Relaxed structures from a DFT study of gaseous Co(acac)(C2H4); name: (acetylacetonato)(ethylene)cobalt

They can include metastable forms and fragments. An ion may have rearranged or come apart. Learned potentials proposed many of the starting structures.

The neutral form of Co(acac)(C2H4) (7 C, 1 Co, 11 H and 2 O atoms, triplet), relaxed in ωB97X-D3(BJ):
21
pbc="F F F"
Co -1.037 1.056 0.507
C 0.907 -2.389 2.001
C 0.464 -1.328 1.02
O -0.365 -0.476 1.483
C 0.961 -1.353 -0.293
C 0.628 -0.438 -1.318
C 1.218 -0.645 -2.696
O -0.136 0.568 -1.202
H 1.62 -3.101 1.563
H 1.366 -1.9 2.873
H 0.021 -2.934 2.363
H 1.649 -2.159 -0.55
H 1.888 -1.513 -2.749
H 0.396 -0.774 -3.417
H 1.768 0.263 -2.99
C -1.78 2.747 1.264
C -1.89 2.747 -0.135
H -2.652 2.508 1.887
H -0.993 3.324 1.764
H -1.189 3.305 -0.764
H -2.845 2.49 -0.611

The cation of Co(acac)(C2H4) (7 C, 1 Co, 11 H and 2 O atoms, charge +1, quartet), relaxed in ωB97X-D3(BJ):
21
pbc="F F F"
Co -1.304 0.514 0.332
C 1.521 -2.242 1.573
C 0.801 -1.27 0.688
O -0.291 -0.785 1.184
C 1.298 -0.949 -0.585
C 0.686 -0.092 -1.514
C 1.288 0.133 -2.867
O -0.421 0.542 -1.295
H 2.445 -2.614 1.116
H 1.751 -1.753 2.532
H 0.851 -3.088 1.792
H 2.224 -1.434 -0.893
H 2.229 -0.414 -3
H 0.566 -0.182 -3.636
H 1.463 1.211 -3.008
C -1.941 2.384 1.445
C -3.045 1.694 1.046
H -1.506 2.236 2.441
H -1.518 3.187 0.829
H -3.555 1.936 0.104
H -3.544 0.984 1.718

The anion of Co(acac)(C2H4) (7 C, 1 Co, 11 H and 2 O atoms, charge -1, doublet), relaxed in ωB97X-D3(BJ):
21
pbc="F F F"
Co -0.925 1.25 0.355
C 0.275 -2.704 1.682
C 0.206 -1.448 0.819
O -0.564 -0.549 1.225
C 1.003 -1.399 -0.355
C 1.034 -0.3 -1.241
C 1.941 -0.389 -2.463
O 0.381 0.771 -1.133
H 0.961 -3.464 1.278
H 0.601 -2.423 2.696
H -0.735 -3.134 1.769
H 1.631 -2.263 -0.586
H 2.492 -1.34 -2.521
H 1.329 -0.266 -3.371
H 2.658 0.447 -2.436
C -2.19 2.39 1.287
C -1.667 3.002 0.063
H -3.239 2.05 1.311
H -1.871 2.789 2.265
H -0.976 3.86 0.154
H -2.346 3.12 -0.801
